## tetragonal Br4 Rb2 Te1 (I4/mmm, No. 139)
DFT-PBEsol results
G_H: 5.72 GPa
VRH Young's modulus: 14.36 GPa
elastic constant C11: 21.06 GPa
elastic constant C12: 5.63 GPa
elastic constant C13: 5.05 GPa

## tetragonal Cu1 Mg4 Rh1 (P4/mmm, No. 123)
SevenNet-l3i5 (machine-learned potential) results
G_H: 21.75 GPa
VRH Young's modulus: 58.60 GPa
elastic constant C11: 87.10 GPa
elastic constant C12: 68.00 GPa
elastic constant C13: 56.93 GPa
elastic constant C33: 61.92 GPa

## tetragonal Ni3 Ti5 (P4/mmm, No. 123)
PET-OMat-S (machine-learned potential) results
G_H: 45.88 GPa
VRH Young's modulus: 123.8 GPa
elastic constant C11: 187.4 GPa
elastic constant C12: 100.6 GPa
elastic constant C13: 122.3 GPa
elastic constant C33: 160.1 GPa

## tetragonal Au2 Rh1 Sc1 (P4/mmm, No. 123)
PET-MAD-S 1.6 (machine-learned potential) results
G_H: 49.36 GPa
VRH Young's modulus: 132.3 GPa
elastic constant C11: 185.4 GPa
elastic constant C12: 103.3 GPa
elastic constant C13: 118.2 GPa
elastic constant C33: 192.3 GPa

## Sn6SiO8 (F-43m)
rVV10 results
G_H: 21.20 GPa
VRH Young's modulus: 54.32 GPa
elastic constant C11: 60.11 GPa
elastic constant C12: 32.02 GPa
elastic constant C44: 27.94 GPa
ν_VRH: 0.281

## orthorhombic Ba2 O6 Sn1 Ti1 (Amm2, No. 38)
DFT-PBEsol results
G_H: 88.23 GPa
VRH Young's modulus: 217.7 GPa
ν_VRH: 0.234
polycrystalline longitudinal elastic wave velocity v_l: 6.184 km/s
shear sound speed (polycrystalline): 3.646 km/s

## Rb2H2S (C2/c)
DFT-PBEsol results
G_H: 7.76 GPa
VRH Young's modulus: 20.36 GPa
ν_VRH: 0.312
polycrystalline longitudinal elastic wave velocity v_l: 3.070 km/s
shear sound speed (polycrystalline): 1.606 km/s

## CuAgB2O4 (C2)
MACE-MPA-0+D3(BJ) (machine-learned potential) results
G_H: 23.89 GPa
VRH Young's modulus: 64.47 GPa
maximum phonon frequency at Γ (simulation cell): 1113 1/cm
enthalpy of mixing ΔH_mix from the C2/c end members AgBO2 and CuBO2: 20.50 meV per atom
ν_VRH: 0.349
polycrystalline longitudinal elastic wave velocity v_l: 4.777 km/s

## rhombohedral F6 Mn1 W1 (R-3, No. 148)
PET-OMat-S (machine-learned potential) results
G_H: 13.26 GPa
VRH Young's modulus: 29.67 GPa
elastic constant C11: 27.71 GPa
elastic constant C12: -5.60 GPa
elastic constant C13: 12.16 GPa
elastic constant C33: 41.72 GPa

## trigonal C3 V2 Zr4 (P31m, No. 157)
SevenNet-l3i5 (machine-learned potential) results
remark: doubtful: the cell is unstable against strain in DFT
G_H: 56.11 GPa
VRH Young's modulus: 147.6 GPa
elastic constant C11: 261.3 GPa
elastic constant C12: 99.92 GPa
elastic constant C13: 84.17 GPa
elastic constant C33: 171.0 GPa

## cubic Ga1 Mg3 O1 (Pm-3m, No. 221)
SevenNet-l3i5 (machine-learned potential) results
G_H: 32.70 GPa
VRH Young's modulus: 86.65 GPa
elastic constant C11: 117.8 GPa
elastic constant C12: 64.88 GPa
elastic constant C44: 37.67 GPa
ν_VRH: 0.325

## tetragonal Pb1 Te3 (P4/mmm, No. 123)
SevenNet-0 (machine-learned potential) results
G_H: 14.16 GPa
VRH Young's modulus: 38.12 GPa
elastic constant C11: 63.07 GPa
elastic constant C12: 45.34 GPa
elastic constant C13: 15.41 GPa
elastic constant C33: 93.30 GPa